Calculated properties

- o-HfO2 (No. 29), carbon incorporated on the oxygen sublattice (C_{O}), O site with 4 Hf ligands, mean bond length 2.18 Å, net spin moment 0 μB when the charge is +6 and 1 μB when it is +5, metastable geometry at charge +6: HISS (remark: it has rearranged away from the named sites; one charge is never the lowest (negative U); an unsure charge correction; a lower structure may be missing; such values missed their lab check) E_rel (q = +6, from the q = +5 geometry) 2.39 eV, S_HR in charge state +6, from the geometry of charge state +5 54, effective harmonic phonon energy of the q = +6 potential energy curve in the +6/+5 configuration coordinate diagram 41 meV, E_rel (q = +5, from the q = +6 geometry) 2.20 eV, S_HR in charge state +5, from the geometry of charge state +6 42, effective harmonic phonon energy of the q = +5 potential energy curve in the +6/+5 configuration coordinate diagram 49 meV
- ordered Hf0.5Zr0.5O2 (No. 7), lanthanum incorporated on the zirconium sublattice (La_{Zr}), μ_tot(q = +1) = 2 μB, μ_tot(q = 0) = 1 μB: HISS (remark: the same atoms are lower as another defect; such values missed their lab check) E_rel (q = +1, from the q = 0 geometry) 1.29 eV, S_HR in charge state +1, from the geometry of charge state 0 36, effective harmonic phonon energy of the q = +1 potential energy curve in the +1/0 configuration coordinate diagram 31 meV, E_rel (q = 0, from the q = +1 geometry) 1.45 eV, S_HR in charge state 0, from the geometry of charge state +1 39, effective harmonic phonon energy of the q = 0 potential energy curve in the +1/0 configuration coordinate diagram 33 meV